Calculations on a regular Si-Si bond with added H near the interface of SiO2 on Si0.5Ge0.5(001) strained to Si (1.6 Å deep in Si0.5Ge0.5, measured from interface 1) with r2SCAN (remark: one site in one model; shallow levels aren't counted; its depth differs with its charge) yield a lowest-energy charge state with the Fermi level at the Si0.5Ge0.5 valence band edge of 1 e and a stable charge state at the CBM of Si0.5Ge0.5 of -1 e.